Calculated properties

| Crystal | Space group | Case | Theory | Remark | Result |
|---|---|---|---|---|---|
| Fe-Ru-Pt-Ni compound FeRuPt4Ni4 | P4mm | ε_biax = +1.5% in the (110) plane, all other strains zero | HSEsol | - | magnetic moment 0.86 μ_B/atom |
| KrF3 | P21/c | - | HSE06+D3 | - | average distance from the Kr site to the atoms in its nearest-neighbour shell 1.858 Å |
| La2YCu3O6 (lanthanum yttrium copper oxide) | C2/m | - | HSE06 | - | theoretical minimum direct band gap 3.973 eV |
| Si5Ge3Sn2 | Cm | - | mBJ | - | average electron effective mass 0.26 m_0 |
| Zn3SSeTe | Imm2 | - | r2SCAN | doubtful: it includes the strain energy of another functional's geometry | formation energy from the elements -0.77 eV/atom |
| BiMoN3 (bismuth molybdenum nitride) | Ama2 | uniaxially strained by -2% along [100] | SCAN | - | average electron effective mass 0.45 m_0 |
| Mn-Ir-Ga-Al compound Mn2Ir4GaAl | P4/mmm | - | r2SCAN+rVV10 | - | formation energy from the elements -0.62 eV/atom |
| Ni-In compound Ni3In2 | P-3m1 | - | PET-OMat-S (machine-learned potential) | - | average volume per atom 16.0 Å3/atom |
| RbIBr6 | P-1 | - | r2SCAN | - | theoretical minimum direct band gap 2.122 eV |
| Ta4SnC2As | P-6m2 | (0001) in-plane biaxial strain of +1.6% | CHGNet 0.3.0 (machine-learned potential) | - | average volume per atom 15.3 Å3/atom |
| CClF3 | Cmc21 | pressurized to 4 GPa | HSE06+D3 | - | maximum first-shell bond length around fluorine 1.332 Å; volume change -22.61 % |
| InSb2Se4 | Cm | ordered variant in R3m | OFR2 | doubtful: it includes the strain energy of another functional's geometry | energy per atom referenced to the C2/m-ordered phase with 40% unlike pairs 16.03 meV per atom |
| LiScRhSb (lithium scandium rhodium antimonide) | F-43m | - | HSE06 | - | formation energy from the elements -1.07 eV/atom |
| BaCdH4F8 | F222 | same cell size and shape as SrCdH4F8 | HSE06 | - | mean nearest-neighbor separation 1.313 Å; mean distance d_avg of the 8 nearest atoms from the Ba site 2.590 Å |
| SrCaInN (strontium calcium indium nitride) | Cmcm | - | optB88-vdW | - | density of states N(E) averaged over approximately EF ± 0.2 eV 0.310 states/eV per atom |
| Cd3Zn5S6Te2 | P3m1 | (0001) in-plane biaxial strain of -0.8% | HSE06 | - | theoretical minimum direct band gap 1.121 eV; energy relative to the unstrained structure 1.083 meV per atom; half-trace of the in-plane stress tensor (compression negative) -0.907 GPa |
| ZnGa2GeO6 | R3 | - | SevenNet-l3i5+D3(BJ) (machine-learned potential) | - | formation energy from the elements -1.76 eV/atom |
| C10H3Br2Cl2IN2 | P1 | - | r2SCAN+D3(BJ) | - | maximum first-shell bond length around nitrogen 1.334 Å |
| C6H7N3O3 | P21/c | (001) in-plane biaxial strain of +0.8% | HSE06+D3(BJ) | - | theoretical minimum direct band gap 4.196 eV |
| Ba3SrFe2S9 | P3m1 | - | r2SCAN | not the ground state | density of states N(E) averaged over approximately EF ± 0.4 eV 0.533 states/eV per atom; largest atomic spin magnetic moment 3.305 Bohr magnetons |
| Ba2MgS3 (barium magnesium sulfide) | P-3m1 | - | PBEsol | - | mh* (harmonic average over directions) 0.507 m_0; G_VRH 22.52 GPa; Young's modulus (Voigt–Reuss–Hill average) 59.16 GPa; second-order elastic constant C11 72.29 GPa; second-order elastic constant C12 42.98 GPa |
| Cd5ZnS3Te3 | Cm | - | MACE-MPA-0 (machine-learned potential) | - | bulk modulus B0 41 GPa |
| LaYCu2O4 (lanthanum yttrium copper oxide) | P-3m1 | - | PBEsol | - | formation energy from the elements -2.37 eV/atom |
| Ti-W compound Ti5W | P6/mmm | - | EAM (force field) | without LO-TO splitting | highest optical phonon frequency at Γ 303 cm⁻¹ |
| Pb4ZnSe2Te3 | I4mm | - | GFN1-xTB (tight binding) | - | lowest optical phonon frequency at Γ (imaginary shown as negative) -53.82 cm⁻¹ |
| W3S2Se2Te2 | P3m1 | pressurized to 0.5 GPa | HSE06+D3 | - | unit cell dimension a 3.290 Å; c lattice constant 20.21 Å; crystal density 9.016 g/cm³; mean nearest-neighbor separation 2.506 Å; minimum distance from W to its nearest neighbors 2.407 Å; maximum first-shell bond length around tungsten 2.688 Å |
| Sr2Pd4ZnGe3 (strontium palladium zinc germanide) | P-4m2 | same cell size and shape as Sr2Pd4ZnSi3 | r2SCAN | - | mean nearest-neighbor separation 2.642 Å; average distance from the Ge site to the atoms in its nearest-neighbour shell 2.499 Å |
| InB2Sb3 | Imm2 | - | PET-OMat-S (machine-learned potential) | - | G_VRH 37.89 GPa; Young's modulus (Voigt–Reuss–Hill average) 95.52 GPa; ν_VRH 0.261; Vickers hardness HV from an empirical formula 5.721 GPa; longitudinal wave speed cL in a polycrystal 4.413 km s⁻¹; transverse sound velocity vt of the polycrystalline aggregate 2.511 km s⁻¹ |
| SeO3 | P-421c | pressurized to 2 GPa | HSE06+D3(BJ) | - | theoretical minimum direct band gap 4.311 eV |
| AuCu3-type PuAl3 | - | - | LDA (VWN) | not the ground state | Fermi-surface average of vF 1.460 10⁵ m/s |
| CuAuAl2S4 (copper gold aluminum sulfide) | I-4 | pressurized to 2 GPa | PBEsol | - | average electron effective mass 0.19 m_0 |
| CrCu4 | I4/m | - | r2SCAN | - | magnetic moment 0.71 μ_B/atom |